PBEsol predicts that Zn6CuHf2 (space group P-3m1, No. 164) has a formation energy of -0.16 eV/atom.
HSE06 gives a (001)-oriented surface of MnMo2V6 (space group C2/m, No. 12) (6.3 Å thin film) (remark: doubtful: it includes the strain energy of another functional's geometry) a surface energy of 3.27 J/m2.
HSE06 predicts that a (10-10)-oriented surface of CuMgAs (space group P6_3mc, No. 186) (7.1 Å thin film) has an electron affinity of 4.05 eV.
PBEsol+DMFT predicts that Fe2Ni5 (space group R-3m) has a largest lasting moment of a d shell in the paramagnet of 1.801 μB and a largest instantaneous moment of a d shell of 2.376 μB.
r2SCAN predicts that a (001) thin film of PtCo (approximately 7 Å thick, with Ni on the outermost Pt sites) has a calculated band gap of 0.00 eV.
r2SCAN predicts that a neutral interstitial lithium atom (Li_i) in Cu2CaSrF8 (space group I-4, No. 82) (24-site supercell) has a largest shift of a host atom of 0.680 Å.
PBEsol gives Sn2PdCo (space group P-3m1, No. 164) a volume of 18.0 Å³/atom.
vdW-DF-C09 gives a (100)-oriented surface of CuLaS2 (space group Pnma, No. 62) (21.5 Å thin film) an electron affinity of 3.37 eV.
PBEsol predicts that Co5Ir (space group Cm, No. 8) has a net magnetic moment of 1.36 μB/atom.
PBEsol predicts that a substitutional nitrogen impurity at the oxygen site (N_O) (site 1 of 3) in Ag3ScAs2O8 (space group C2/m, No. 12) (sublattice concentration 1/16) has a substitution energy of 4.25 eV.
PBEsol predicts that a substitutional cadmium impurity at the indium site (Cd_In) in InCr2Se4 (space group I4_1/amd, No. 141) (sublattice concentration 1/4) has a density of states within about 0.4 eV of the Fermi level of 0.325 states/eV per atom, a spin polarisation near the Fermi level of 32.56 %, a net spin moment of the cell of 25.39 μB and a largest spin moment on one atom of 3.049 μB.
r²SCAN+rVV10 gives a (10-10)-oriented surface of CuMgP (space group P6_3mc, No. 186) (6.8 Å thin film) a surface energy of 1.46 J/m2.
rVV10 gives a substitutional bismuth impurity at the tellurium site (Bi_Te) (site 2 of 3) in Mo4S2Se3Te3 (space group P1, No. 1) (sublattice concentration 1/6) (remark: doubtful: it relaxed to a cell whose proportions differ from the given one's by over 8%) a substitution energy of 1.19 eV.
r2SCAN predicts that neutral antisite platinum on the titanium sublattice (Pt_Ti) in Pt9Ti2Zr (space group P4/mmm, No. 123) (24-site supercell) has a mean outward shift of the defect site's first shell of neighbours of 0.031 Å and a largest shift of a host atom of 0.088 Å.
HISS predicts that the (110) surface of RhZnSn (space group F-43m) (6.4 Å film) (remark: doubtful) has a density of states within about 0.2 eV of the Fermi level of 0.621 states/eV per atom.
PET-MAD-S 1.6 (machine-learned potential) predicts that SnBa8Ge3P8 (space group P1, No. 1) has a transverse speed of sound in a polycrystal of 2.194 km/s and an elastic Debye temperature of 232.5 K.